Computed values

compound & space group & functional & bulk modulus [GPa] & measured \\
\hline
ZrNb5C4 & C2/m & DFT (LDA) & 246 & - \\
LuPt8 & I4/mmm, no. 139 & DFT-r2SCAN & 236 & - \\
BaSeO4 & I41/a, no. 88 & DFT-r2SCAN & 66 & - \\
Cs2BeF4 & Pnma, no. 62 & r2SCAN+rVV10 & 32 & - \\
Co2ZrAl & Fm-3m & DFT-r2SCAN & 150 & - \\
GaVF6 & R-3, no. 148 & r2SCAN+rVV10 & 46 & - \\
O3-type NaCrS2 & R-3m & r2SCAN+rVV10 & 68 & - \\
Ti7WN8 & Fm-3m, no. 225 & r2SCAN+rVV10 & 314 & - \\
Mo2N & I41/amd, no. 141 & r2SCAN+rVV10 & 325 & Mo2N (phase not stated): bulk modulus = 301 GPa \\
Zr36AuGe17N18 & P-6m2, no. 187 & DFT-r2SCAN & 166 & - \\
MgRh2Ir & Imm2 & DFT-r2SCAN & 224 & - \\
BaSrV4N8 & P-31m, no. 162 & DFT-r2SCAN & 95 & - \\